compound, symmetry, theory, volume per atom [Å³/atom]
Ta₅Mn₄Ir, P4/mmm, r2SCAN meta-GGA, 15
PdPtCu₂O₄, P2/m, MACE-MPA-0 (machine-learned potential), 11